Calculated properties

low-density amorphous structure of InGaZnO4 at 5.24 grams per cubic centimetre, In atom (with a share of the trapped electrons; neighbours O at 2.09, 2.10, 2.30 and 2.31 Å; nearest metal In at 2.74 Å; 2.71 Å from the defect) at interstitial H (charge -1; as a hydroxyl; nearest metals Zn at 2.5 Å, In at 2.7 Å, In at 2.7 Å, Zn at 3.1 Å and In at 3.3 Å) / r²SCAN ΔSCF (remark: not checked against measurements; a learned potential made the glass; it may ionize in a larger cell; metals trap two of the electrons, and in HSE06 such forms are almost never as stable as charge +1; includes a lasting rearrangement of the glass; without the cell's charged background, about 0.2 eV higher per unit of positive charge) / In 3d XPS binding energy shift vs. the mean over In atoms in the defect-free film -0.91 eV